DFT results

1. ZnInGaSnN₄ (space group Pm, monoclinic): PET-OMat-S (machine-learned potential) formation energy per atom -0.07 eV atom⁻¹
2. CuZn₂Si (space group Pmm2, orthorhombic), on the lattice of CuZn2Al: r2SCAN+SOC (remark: doubtful) ⟨vF⟩ 8.685 10⁵ m/s
3. VP2 (space group C2/m): GGA-PBEsol average volume per atom 13.2 Å^3/atom
4. Be₂CdZn₂S₅ (space group R3m, rhombohedral), +3% biaxial strain in the (11-20) plane, other dimensions held: HSE ⟨dNN⟩ 2.256 Å, min. Be–1NN distance 2.115 Å, longest Be bond length in the first coordination shell 2.342 Å
5. Sn₅Ge₄Si (space group Imm2, orthorhombic), at 2 GPa: r²SCAN average volume per atom 27.4 Å^3/atom
6. Hf₃ScAg₄ (space group I4mm, tetragonal): GGA-PBEsol lowest optical-branch frequency at the BZ center (negative for an imaginary mode) 68.61 cm-1
7. La₆Te₄SO (space group C2/m, monoclinic): GGA-PBEsol formation energy per atom -1.84 eV atom⁻¹
8. Z phase (NbCrN), +1.5% shear strain between [100] and [001]: r²SCAN mean density of states in a window of roughly ±0.2 eV centred on EF 0.364 states/eV per atom, strain-induced change in total energy 1.030 meV per atom, shearing stress 1.968 GPa
9. Ca₃SeC₃ (space group P6̄m2, hexagonal), -0.75% uniaxial strain along [0001]: SevenNet-l3i5 (machine-learned potential) strain-induced change in total energy 0.353 meV per atom, uniaxial stress (tension positive) -0.787 GPa
10. Pt₂NiAl (space group P4/mmm, tetragonal): r²SCAN lowest optical-branch frequency at the BZ center (negative for an imaginary mode) 83.83 cm-1
11. In3AlSb3As (space group Pmm2): HSE computed band-gap energy 0.47 eV
12. CoIr3Sb4Te4 (space group R3), +2.4% biaxial strain in the (0001) plane, other dimensions held: GGA-PBEsol lowest optical-branch frequency at the BZ center (negative for an imaginary mode) 86.47 cm-1